DFT results

* one Rh atom on an unsupported 1H-MoS2 monolayer in which a single Mo is replaced with Nb: RPBE on r2SCAN+rVV10 geometries (remark: the same calculation in r2SCAN+rVV10 missed its lab check) E_sheet + E_free atom − E_sheet+atom at the most stable site 3.15 eV, saddle-point energy for passing through, measured from the free-atom limit 1.13 eV, energy of the lowest-energy site referenced to the adatom on the pristine sheet -0.80 eV, energy at the through-sheet saddle point with respect to an adatom on the defect-free sheet 3.48 eV
* one O2 molecule on free-standing pristine graphene: rev-vdW-DF2 on r2SCAN+rVV10 geometries (remark: r2SCAN+rVV10 missed its lab check on the few such cases measured; bonds of the sheet break open; one such state, which may not be the lowest) energy relative to the free gas (dissociated and chemisorbed) 0.23 eV
* TiO2:Al,F (rutile, 1 Al_Ti + 1 F_O in 8 f.u.), energetically preferred among sampled configurations, (110) thin film coherent with IrO2, Cm structure: DFT-PBEsol (remark: not checked against measurements) computed energy gap 2.21 eV
* adlayer of MoCp on Si-terminated Mo3Si(110), surface cell area 1.35 nm²: r2SCAN+rVV10//rev-vdW-DF2 (remark: not checked against measurements) ΔE_f per adsorbate at 0.7 nm^-2 vs. Mo(s), CH4(g), H2(g), mean 4.88 eV, ΔE_f per adsorbate at 1.5 nm^-2 vs. Mo(s), CH4(g), H2(g), mean 4.93 eV, ΔE_f per adsorbate at 2.2 nm^-2 vs. Mo(s), CH4(g), H2(g), mean 4.98 eV, ΔE_f per adsorbate at 3.0 nm^-2 vs. Mo(s), CH4(g), H2(g), mean 5.39 eV, ΔE_f per adsorbate at 4.4 nm^-2 vs. Mo(s), CH4(g), H2(g), mean 5.88 eV
* SiMe3(OMe) adsorbed on bare α-Al2O3(0001), 0.73 intact molecules per nm²: RPBE-D3//r2SCAN+rVV10 (remark: not checked against measurements; at best metastable, as a reacted form is lower in r2SCAN+rVV10) binding energy to the surface (negative if bound) -1.84 eV
* isolated neutral Y–Bi atom pair, lowest-energy state found, with respect to the isolated atoms: scalar-relativistic CCSD(T) (remark: not checked against measurements) V(r = 0.5 Å) 3783.1 eV, V(r = 0.6 Å) 2094.3 eV, V(r = 0.7 Å) 1238.8 eV, V(r = 0.8 Å) 751.3 eV, V(r = 0.9 Å) 466.9 eV, V(r = 1 Å) 300.1 eV
* Pca21-phase ZrO2 doped with 6.25% Gd and 3.12% Ge (cation-site basis) and containing 1.56% compensating O vacancies (O-site basis), all stresses relaxed to zero, one SQS model Zr29Gd2GeO63, homogeneous (not domain-wall) switching with polar and spacer layers swapped: r2SCAN+rVV10 (remark: this method missed its lab check; real films switch at far lower fields) homogeneous-switching coercive field from the path's steepest slope, forward 9.2 MV/cm, intrinsic coercive field for backward switching, from the steepest slope of the energy path 5.9 MV/cm
* a-SiO2 with a surface OH coverage of 4.1 per nm², reaction O-H* + HfCl4 → O-HfCl3* + HCl at a full inhibitor layer of butanoic acid (bound by nPrCOOH + OH* → C4H7O2* + H2O; 3.4 per nm²), less one molecule per cell,, 1.45 nm² supercell: ωB97M-V//r2SCAN+rVV10 (remark: not checked against measurements; one patch of a glass that a learned potential made; the separated products may be too high; the slab has a lower form) overall energy change of reaction from isolated reactants to isolated products -0.72 eV
* monoclinic HfO2, Al in an interstitial position (Al_{i}): DFT-HSE06 (remark: a lower state may be missing; the host's gap may be too narrow; this method missed its lab check) trap level E_t − E_v (3+/1+) 4.42 eV, trap depth E_c − E_t (3+/1+) 1.26 eV
* Al3Sc (Pm-3m), Ni on Sc's site: optB86b-vdW on r2SCAN geometries (remark: not checked against measurements) E_sol(Ni), μ_Ni = E_bulk(Ni), μ_Sc = E_bulk(Sc) 1.89 eV
* gaseous IrHF3⁺, singlet, cation of: trifluorohydridoiridium: r2SCAN-D4//ωB97X-D3(BJ) singlet–triplet electronic energy gap (E_T − E_S) 0.31 eV
* amorphous multicomponent oxide with In, Ga and Zn cations in a mole ratio of 1:3:6, O atom (of a hydroxyl; neighbours Zn at 2.02 Å (which has 5 O), Zn at 2.08 Å (4 O), In at 2.41 Å (3 O); H at 0.976 Å; 0.98 Å from the defect) at interstitial H (charge -1; as a hydroxyl; nearest metals Zn at 2.4 Å, Zn at 2.4 Å, In at 2.6 Å, Zn at 2.7 Å and Zn at 2.7 Å): DFT-r2SCAN (remark: not checked against measurements; a learned potential made the glass; metals trap two of the electrons, and in HSE06 such forms are almost never as stable as charge +1; without the cell's charged background, about 0.2 eV higher per unit of positive charge; with the core hole its sign may differ) initial-state contribution to the O 1s binding energy shift from the average over O atoms in the defect-free film 0.69 eV, initial-state contribution to the O 1s binding energy shift, referenced to the same atom with no defect present 0.45 eV
* OH/H-terminated Si(100)-(2×1) (one of each per dimer, all OH on the same side of the dimer row), band of the bend of SiH bonded to three Si (4 modes per cell) at the reacting site after the step O-H* + MoO2Cl2 → O-MoO2Cl* + HCl, cell area 1.2 nm²: r2SCAN+rVV10 (remark: not checked against measurements; this method's intensities are noisy on Si and Ge, and weak ones by twofold or more; the product may have lower forms) per-cell infrared absorption intensity for light polarized normal to the surface 0.4 km/mol
* orthorhombic LaAu intermetallic (Cmcm), axes a < c < b: r2SCAN + Boltzmann transport with electron-phonon scattering (remark: this method missed its lab check) phonon-limited electrical resistivity along a at 295 K 21.8 micro-ohm cm, electrical resistivity due to phonon scattering at 295 K, current along b 26.6 micro-ohm cm, ρ_c(295 K), phonon-limited 22.6 micro-ohm cm, electron-phonon resistivity ρ_e-ph at 295 K (inverse of the orientationally averaged conductivity) 23.5 micro-ohm cm, λ_mfp at 295 K, from ρλ/ρ_e-ph 6.98 nm
* stack of monoclinic HfO2(010) between Mo(110) electrodes: DFT-r2SCAN (remark: one small model of the interface) Bader electron transfer from oxide to electrode per interface area -1.88 per nm²
* individual Cu ad-atom on Cu(111) whose topmost layer has one in four atoms replaced by Pb: RPBE (remark: the same calculation in r2SCAN+rVV10 missed its lab check on metal adatoms; the added element's arrangement is assumed) adatom adsorption energy E_ads (gas-phase atom as zero, negative if bound) -2.309 eV